Computed values

[DD-RSH-CAM] zinc-blende GaSb [F-43m], interstitial Co (remark: this charge state isn't settled): d_min(Co–Ga), q = +1 = 2.68 Å